Computed values

formula & system & theory & remark & interfacial O–Ti contact density (O in the film, Ti in the electrode) [per nm²] & minimum d(O–Ti) across the interface (film O, electrode Ti) [Å] & average contact length d$_{avg}$ from oxygen in the film to titanium in the electrode [Å] & interfacial Zr–Ti contact density (Zr in the film, Ti in the electrode) [per nm²] & minimum d(Zr–Ti) across the interface (film Zr, electrode Ti) [Å] & average contact length d$_{avg}$ from zirconium in the film to titanium in the electrode [Å] \\
\hline
a shorted capacitor of polar (Pca21) Hf0.5Zr0.5O2 (001) between Ti-ended TiN(111) electrodes & 8 cation planes thick, ordered alloy, rock-salt TiN strained to fit the film, abrupt single-domain model, polarization counted from cubic fluorite, with 1/2 O added for each outermost cation at its top interface, polarized toward the top interface, at the interface that the polarization points toward & r2SCAN+rVV10 & not checked against measurements; the film reconstructed here & 30.3 & 2.04 & 2.20 & 12.6 & 2.98 & 3.34 \\